r2SCAN ΔSCF on r2SCAN+rVV10 geometries run on aminated monoclinic HfO2(001), with 3.8 bridging NH2 and 3.8 bridging OH per nm², Si atom (in C3H9Si; bonded to 3 C, and to N of the surface) of reacted SiMe3Cl (split into C3H9Si (on N) and Cl (on Hf)), coverage 0.95 per nm² (remark: not checked against measurements; the surface is metastable, as it has a lower form; other products may be lower) finished: Si 2p3/2 photoelectron line shift in binding energy, with Si coordinated to 3 C and one Cl in TMCS vapor set to zero = -1.40 eV, initial-state part of the Si 2p3/2 shift (relative to Si bonded to 3 C and Cl in gaseous SiMe3Cl) = -0.42 eV, final-state (screening) part of the Si 2p3/2 shift (relative to Si bonded to 3 C and Cl in gaseous SiMe3Cl) = -0.98 eV
HSE06 ΔSCF on r2SCAN+rVV10 geometries run on a-Al2O3 (7.2 OH/nm²), Si atom (bonded to 2 N and 2 C) of intact adsorbed SiMe2(NMe2)2, surface concentration Γ = 0.90 nm⁻² (remark: not checked against measurements; one small patch, and a learned potential made the glass; the surface is metastable, as it has a lower form) finished: silicon 2p3/2 binding energy minus that of silicon bonded to 2 nitrogen and 2 carbon atoms in gaseous SiMe2(NMe2)2 = 1.02 eV
r2SCAN ΔSCF on r2SCAN+rVV10 geometries run on a-SiO2 (4.1 OH/nm²), Si atom (in H3OSi; bonded to 2 H and O, and to O of the surface) of the adsorbed product of the step O-SiH2I* + H2O → O-SiH2(OH)* + HI (earlier: SiH2I2 binds at O-H and loses I as HI), surface concentration Γ = 0.69 nm⁻² (remark: not checked against measurements; one small patch, and a learned potential made the glass; the surface is metastable, as it has a lower form; the product may have lower forms) finished: E_B(Si 2p3/2) − E_B(Si 2p3/2, Si bonded to 2 H and 2 I in SiH2I2 gas) = -0.13 eV, initial-state component of the Si 2p3/2 chemical shift with respect to silicon bonded to 2 hydrogen and 2 iodine atoms in gaseous SiH2I2 = -0.57 eV, electronic relaxation component of the Si 2p3/2 core-electron binding energy (CEBE) shift from Si coordinated by 2 H and 2 I in gas-phase SiH2I2 = 0.44 eV